| Formula | System | Theory | Atom-projected moment m of the Ru atoms closest to the surface [Bohr magnetons] |
|---|---|---|---|
| pyrochlore Lu₂Ru₂O₇(1 0 0) surface | terminated by a half-occupied layer of Lu₂Ru₂, with O beneath | r²SCAN | 0.00 |